Computed values

Crystal	System	Functional	Remark	Ge···Se separation of the attacked centre and the leaving atom [angstrom]	Distance of the molecule's bromine atom from the attacked germanium atom [angstrom]	Br–H distance (Br from the molecule, H the transferred atom) [angstrom]	Distance between the leaving Se and the transferred H [angstrom]
amorphous GeSe2	reaction Ge-Se + HBr → Ge-Br + H-Se of one molecule with one Ge-Se bond, at one 2.65 Å bond picked as typical, with the attacked Ge bonded to 3 Se, and the leaving Se to 3 Ge at angles of 97° and 105° to the bond, in the product	r²SCAN+rVV10	a learned potential made the glass; the attacked bond doesn't fully break	3.03	2.50	4.97	1.49